Formula; Method; Debye average elastic wave velocity (vm) [km/s]; max. P-wave velocity VP over all directions [km/s]; min. single-crystal sound speed (all directions) [km/s]; Polycrystalline specific acoustic impedance ρv_L [MRayl]; Cahill–Watson–Pohl κL,min at T = 300 K [W m⁻¹ K⁻¹]
popovite (Cu5O10As2); r2SCAN; 3.06; 7.39; 2.09; 28.3; 1.05